Calculated properties

| crystal | space group | functional | remark | result |
|---|---|---|---|---|
| CrB-type SrSi | Cmcm | isotropic Eliashberg theory in PBEsol | - | isotropic Eliashberg Tc 0.0 K |
| Hf3PtC | Cmcm | Boltzmann equation in r²SCAN | without scattering by electrons; metallic, and in good metals electrons carry most of the heat; the lattice part leaves out scattering by electrons, so may be too high | lattice thermal conductivity anisotropy ratio κ_max/κ_min at 300 K (BTE, r2SCAN) 1.68; r2SCAN BTE phonon thermal conductivity κph in the direction of poorest heat conduction at 300 K 4.76 W/(m·K); orientationally averaged κ_lat at 300 K from r2SCAN 6.42 W/(m·K) |
| Li2CdGeS4 | Pmn21 | G₀W₀@r²SCAN | - | calculated difference between the direct and fundamental G0W0 band gaps without excitonic effects 0.00 eV |
| Ni3Fe2(HPO3)4(SeO3)2·2H2O | P-1 | r²SCAN+U | - | magnetic moment 0.0 μ_B/atom |
| YPtBr | P-3m1 | HSE | - | calculated bandgap energy 1.2 eV |
| (331)-oriented Os2NbGa surface | Fm-3m | r²SCAN | - | electron work function 4.5 eV |
| SrCaSi | Pnma | r²SCAN | - | theoretical density 2.85 g/cm^3; energy above the lowest-energy combination of other phases -20 meV/atom; crystal binding energy relative to isolated atoms 3.40 eV/atom |
| Al6WO12 | R-3 | r²SCAN | - | bulk modulus B 241 GPa |
| (10-10)-oriented CaCu2Al3 surface | P6/mmm | r²SCAN | - | surface energy 1.2 J/m2 |
| ZnBeSe2 | I-42d | strained cells' levels (r²SCAN, without spin-orbit coupling) | - | DP constant for holes 1.5 eV |
| Bi6ZrO12 | P1 | a calculation of effective masses (r²SCAN on HSE06's structure, without spin-orbit coupling) | - | electron DOS mass 2.78 m₀; hole DOS mass 3.05 m₀; mean hole effective mass mh* 2.10 m₀; minimum interband spacing to the next-higher band over near-edge electron states 1.40 eV; m*e along the lightest axis 1.20 m₀; heaviest principal electron mass 3.51 m₀ |
| Ti2Sn3O10 | P-421m | r²SCAN | - | theoretical density 5.93 g/cm^3; energy above the lowest-energy combination of other phases 23 meV/atom; crystal binding energy relative to isolated atoms 5.60 eV/atom |
| Sb3Te2Se2 | C2/m | r²SCAN+rVV10 | - | charge-current spin polarization Pj (majority spin positive) 0.00 %; rms Fermi velocity 7.48 10⁵ m/s; smallest unscreened plasma frequency for any polarisation direction 2.85 eV; resistivity × mean free path (ρλ) 21.8 10⁻¹⁶ Ω m²; best-axis ρλ product 14.9 10⁻¹⁶ Ω m²; highest ρλ among the transport axes 41.7 10⁻¹⁶ Ω m² |
| Ti5CuGa3 | P63/mcm | r²SCAN | - | mean atomic volume 16 A^3/atom |
| Mg3Al2N4 | C2/c | HSE | - | calculated bandgap energy 4.1 eV |
| SrAlGeF | P3m1 | r²SCAN | - | calculated minimum direct band gap 1.65 eV |
| ZnGa2GeN4 | I-42m | phonons at Γ and the response to a field (r²SCAN) | - | static relative permittivity supplied to AMSET 10.0; effective POP energy 88 meV |
| Fe7GaAl4 | P-3m1 | r²SCAN | - | theoretical density 6.27 g/cm^3; energy above the lowest-energy combination of other phases 48 meV/atom; crystal binding energy relative to isolated atoms 4.33 eV/atom; density of states at the Fermi level 0.66 per eV per atom |
| Mn3Cr3O8 | C2/m | r²SCAN+U with the gap of HSE06, with independent particles | - | optical constant k of the film at 365 nm 0.08; index of refraction of the film at 365 nm 2.28 |
| wolframite InTaO4 | P2/c | perturbation theory (r²SCAN) | - | electronic contribution to the dielectric constant as entered in AMSET 4.5 |
| Mn3V2Si3O12 | Ia-3d | r²SCAN+U | the magnetic order is undecided | site magnetic moment (max.) 4.40 μ_B; volume magnetization μ0M 1.07 T; energy by which FM order is favored over the best competing order 0.0 meV per magnetic atom |
| (100)-oriented AgCd2AlTe4 surface | I-4 | r²SCAN+rVV10 | - | surface energy 0.6 J/m2 |
| (11-21)-oriented Nb2MnFe3 surface | P63/mmc | r²SCAN | - | surface energy 2.7 J/m2 |
| Pd4ZnAl3 | R-3m | HSE06, intrinsic part, bands filled at 300 K | - | HSE06 SHC -20 ħ/e S/cm; HSE06 spin Hall conductivity with spin polarization parallel to the spin current 47 ħ/e S/cm |